Calculated properties

When Ba3Ga4Al2 in C2/m is calculated with r²SCAN, the orbital-resolved DOS at EF for Ba 5d (eV⁻¹ per Ba atom) is 0.56, the orbital-resolved DOS at EF for Ga 4s (eV⁻¹ per Ga atom) is 0.019, the orbital-resolved DOS at EF for Ga 4p (eV⁻¹ per Ga atom) is 0.41 and the orbital-resolved DOS at EF for Al 3p (eV⁻¹ per Al atom) is 0.33.
When Co2BaAsP in I4mm, #107 is calculated with r²SCAN, the orbital-resolved DOS at EF for Ba 5d (eV⁻¹ per Ba atom) is 0.37, the orbital-resolved DOS at EF for Co 3d (eV⁻¹ per Co atom) is 0.63, the orbital-resolved DOS at EF for As 4s (eV⁻¹ per As atom) is 0.024, the orbital-resolved DOS at EF for As 4p (eV⁻¹ per As atom) is 0.31 and the orbital-resolved DOS at EF for P 3p (eV⁻¹ per P atom) is 0.31.
We ran r²SCAN on the lanthanum titanium iridium silicide La2TiIr4Si3 in P-4m2, #115 and found that its orbital-resolved DOS at EF for La 5d (eV⁻¹ per La atom) is 0.57, its orbital-resolved DOS at EF for La 4f (eV⁻¹ per La atom) is 0.085, its orbital-resolved DOS at EF for Ti 3d (eV⁻¹ per Ti atom) is 0.99, its orbital-resolved DOS at EF for Ir 5d (eV⁻¹ per Ir atom) is 0.25 and its orbital-resolved DOS at EF for Si 3p (eV⁻¹ per Si atom) is 0.30.
When the molybdenum nickel phosphide Mo9Ni7P6 in P-1, #2 is calculated with r²SCAN, the orbital-resolved DOS at EF for Mo 4d (eV⁻¹ per Mo atom) is 1.02, the orbital-resolved DOS at EF for Ni 3d (eV⁻¹ per Ni atom) is 0.55 and the orbital-resolved DOS at EF for P 3p (eV⁻¹ per P atom) is 0.094.
We ran r²SCAN+rVV10 on the mercury cadmium selenide Hg2CdSe3 in Cc, #9 and found that its orbital-resolved DOS at EF for Hg 5d (eV⁻¹ per Hg atom) is 0.001, its orbital-resolved DOS at EF for Cd 4d (eV⁻¹ per Cd atom) is 0.00 and its orbital-resolved DOS at EF for Se 4p (eV⁻¹ per Se atom) is 0.007.
We ran r²SCAN on the barium silver gold oxide Ba5Ag2AuO in Cmc21, #36 and found that its orbital-resolved DOS at EF for Ba 5d (eV⁻¹ per Ba atom) is 0.74, its orbital-resolved DOS at EF for Ag 4d (eV⁻¹ per Ag atom) is 0.016, its orbital-resolved DOS at EF for Au 5d (eV⁻¹ per Au atom) is 0.018 and its orbital-resolved DOS at EF for O 2p (eV⁻¹ per O atom) is 0.069.
When LaNiSi in P-6m2 is calculated with r²SCAN, the orbital-resolved DOS at EF for La 5d (eV⁻¹ per La atom) is 0.55, the orbital-resolved DOS at EF for La 4f (eV⁻¹ per La atom) is 0.083, the orbital-resolved DOS at EF for Ni 3d (eV⁻¹ per Ni atom) is 0.72 and the orbital-resolved DOS at EF for Si 3p (eV⁻¹ per Si atom) is 0.68.
We ran r²SCAN on the La-Ga-Sn compound La2Ga2Sn in P4/mbm, #127 and found that its orbital-resolved DOS at EF for La 5d (eV⁻¹ per La atom) is 0.59, its orbital-resolved DOS at EF for La 4f (eV⁻¹ per La atom) is 0.052, its orbital-resolved DOS at EF for Ga 4s (eV⁻¹ per Ga atom) is 0.014, its orbital-resolved DOS at EF for Ga 4p (eV⁻¹ per Ga atom) is 0.18, its orbital-resolved DOS at EF for Sn 5s (eV⁻¹ per Sn atom) is 0.033 and its orbital-resolved DOS at EF for Sn 5p (eV⁻¹ per Sn atom) is 0.13.
We ran r²SCAN on YbPtAl in Pnma and found that its orbital-resolved DOS at EF for Yb 5d (eV⁻¹ per Yb atom) is 0.48, its orbital-resolved DOS at EF for Yb 4f (eV⁻¹ per Yb atom) is 1.36, its orbital-resolved DOS at EF for Pt 5d (eV⁻¹ per Pt atom) is 0.22 and its orbital-resolved DOS at EF for Al 3p (eV⁻¹ per Al atom) is 0.53.
We ran r²SCAN on Ag3La4O4S4 in I-42m, #121 and found that its orbital-resolved DOS at EF for Ag 4d (eV⁻¹ per Ag atom) is 0.39, its orbital-resolved DOS at EF for La 5d (eV⁻¹ per La atom) is 0.038, its orbital-resolved DOS at EF for La 4f (eV⁻¹ per La atom) is 0.024, its orbital-resolved DOS at EF for O 2p (eV⁻¹ per O atom) is 0.087 and its orbital-resolved DOS at EF for S 3p (eV⁻¹ per S atom) is 0.95.
When the calcium gallium silicide Ca2GaSi in Amm2, #38 is calculated with r²SCAN, the orbital-resolved DOS at EF for Ca 3d (eV⁻¹ per Ca atom) is 0.24, the orbital-resolved DOS at EF for Ga 4s (eV⁻¹ per Ga atom) is 0.012, the orbital-resolved DOS at EF for Ga 4p (eV⁻¹ per Ga atom) is 0.38 and the orbital-resolved DOS at EF for Si 3p (eV⁻¹ per Si atom) is 0.19.
When the Y-Rh-Pt-Zn compound YRhPtZn in F-43m, #216 is calculated with r²SCAN, the orbital-resolved DOS at EF for Y 4d (eV⁻¹ per Y atom) is 0.39, the orbital-resolved DOS at EF for Rh 4d (eV⁻¹ per Rh atom) is 0.78, the orbital-resolved DOS at EF for Pt 5d (eV⁻¹ per Pt atom) is 0.27 and the orbital-resolved DOS at EF for Zn 3d (eV⁻¹ per Zn atom) is 0.006.